tungsten(IV) selenide in P-6m2, +1.5% isotropic strain within the (0001) plane by HSE06+D3 -> strain normal to the (0001) plane -0.535 %
MnInGe in P4/nmm by PET-OMat-S (machine-learned potential) (remark: without LO-TO splitting) -> highest zone-center phonon frequency 228 cm-1
Ti2Ta in P63/mmc by HSE06 -> formation energy 0.2 eV/atom
Mn2ScB6 in Immm, lattice fixed to that of YMn2B6 by LAK -> net magnetic moment 0.5 μB/atom
lead(II) metasilicate in Amm2 by r2SCAN -> hole mass (harmonic mean over directions) 0.393 m_e
IrV3TiZr in R3m by r2SCAN+rVV10 -> calculated band gap 0.0 eV
InScY2O6 in R-3 by QSGW -> calculated smallest direct gap 7.235 eV, median energy of the optical transitions 11.33 eV
GaAl2Ir3Sr3Ba3 in Cm, +1.6% strain along the [010] axis, no transverse cell relaxation by PBEsol -> density of states within about 0.4 eV of the Fermi level 0.837 states/eV per atom, energy relative to the unstrained cell 1.422 meV/atom, uniaxial stress, positive in tension 0.788 GPa
ordered CoGa0.8Al0.2 in P4/mmm, +1.5% strain applied along the [110] axis by HSE06 -> calculated band gap 0.0 eV
LiSc4Co2 in R-3m by r2SCAN (remark: doubtful: it relaxed to a cell whose proportions differ from the given one's by over 8%) -> formation energy -0.1 eV/atom
ilmenite zinc tin trioxide by HSE06 -> onset of strong absorption (10 per μm) 4.543 eV, reflectance at 589 nm 10.60 %, refractive index at 589 nm 1.966, extinction coefficient at 589 nm 0.000, refractive index at 193 nm 2.164, extinction coefficient at 193 nm 0.415
InAuPd in I4mm by r2SCAN -> formation energy -0.4 eV/atom